Computed values

Task: estimate the r²SCAN+rVV10 result for Fm-3m ZrO2(111) (distorted by relaxation)/Fm-3m TaN(100) (remark: it rests on a soft mode; this method missed its lab check).
Answer: out-of-plane static dielectric constant of the film 39.9

Q: What does r²SCAN+rVV10 give for I-42d SiO2(001), distorted by relaxation, on Im-3m W(100) (remark: carriers leaked into the film; this method missed its lab check)?
A: The out-of-plane static dielectric constant of the film is 4.12.